- VFeRuSi (F-43m): r2SCAN modulus of rigidity 88 GPa, elastic modulus (E) 234 GPa
- YMo2N5 (P21/c): r2SCAN formation energy -0.69 eV per atom